{"compound": "Al2Ni6Dy3", "space_group": "No. 229", "method": "r2SCAN meta-GGA", "bulk modulus K [GPa]": 110}
{"compound": "Ga2Au2Pt3", "space_group": "No. 166", "method": "r2SCAN meta-GGA", "ΔEf [eV atom⁻¹]": -0.34}
{"compound": "Zn4MgLa2Si3", "space_group": "No. 115", "method": "r2SCAN meta-GGA", "Im ε_inter at ħω = 3 eV": 21, "Im ε_inter at ħω = 5 eV": 7.4}
{"compound": "C15H10BrHgI2N3O", "space_group": "No. 11", "method": "r2SCAN+rVV10", "E_hull [meV/atom]": 261, "cohesion energy [eV atom⁻¹]": 4.95, "mass density [g/cm3]": 3.05, "energy of formation including the spin-orbit interaction [eV atom⁻¹]": -0.061}
{"compound": "Sn4PtY2", "space_group": "No. 38", "method": "r2SCAN meta-GGA", "average Bader charge of Y [e]": 1.67, "average Bader charge of Pt [e]": -1.59, "average Bader charge of Sn [e]": -0.44}
{"compound": "Fe3O2F4", "space_group": "No. 12", "method": "r2SCAN+U", "B/G ratio": 2.59, "compressional wave velocity [km/s]": 6.90, "vt [km/s]": 3.49, "average sound velocity [km/s]": 3.91, "θ_Debye [K]": 517, "minimum phonon thermal conductivity [W/(m·K)]": 1.5}
{"compound": "rutile HfO2", "space_group": "P42/mnm", "method": "r2SCAN meta-GGA", "band gap Eg neglecting spin-orbit coupling (r2SCAN) [eV]": 4.53, "experiment": "HfO2 (phase not stated): band gap 5.6 eV"}
{"compound": "TlK", "space_group": "No. 194", "method": "r2SCAN meta-GGA", "color coordinate L*": 84, "a* value": -5, "color parameter b*": 18, "C* value in CIELAB color space": 18}